Ho6MnBi2 in P-62m; r2SCAN+rVV10; modulus of elasticity in shear 36.0 GPa; modulus of elasticity in tension 90.1 GPa; ν 0.25; calculated density 9.74 g/cm^3; K 59.2 GPa; universal anisotropy index A^U 0.35
HfTi2C3 in P-3m1; DFT (r2SCAN); modulus of elasticity in shear 189 GPa; modulus of elasticity in tension 453 GPa; ν 0.20; calculated density 7.85 g/cm^3; K 253 GPa; universal anisotropy index A^U 0.00
Sc2ZrO in P63/mmc; DFT (r2SCAN); modulus of elasticity in shear 64.0 GPa; modulus of elasticity in tension 160 GPa; ν 0.25; calculated density 4.70 g/cm^3; K 106 GPa; universal anisotropy index A^U 0.20
C₈H₆CdClN₃O₃S in P2₁; r2SCAN+rVV10; modulus of elasticity in shear 9.0 GPa; modulus of elasticity in tension 24.3 GPa; ν 0.35; calculated density 2.38 g/cm^3; K 24.5 GPa; universal anisotropy index A^U 7.6